First-principles data

Task: estimate the PBEsol result for tetragonal Sc6CuAuIn4 in I4/mmm (remark: without LO-TO splitting).
Answer: highest zone-center phonon frequency 249 cm-1

Q: What does SOGGA give for tetragonal LiZn2GaS4 in I-42m (remark: doubtful: it includes the strain energy of another functional's geometry)?
A: The formation energy is -0.89 eV/atom.

Task: estimate the PBEsol result for rhombohedral HfZrCS in R3m.
Answer: volume 14.7 Å³/atom

Task: estimate the PET-MAD-S 1.6 (machine-learned potential) result for W8Pd in I4/mmm.
Answer: volume 15.9 Å³/atom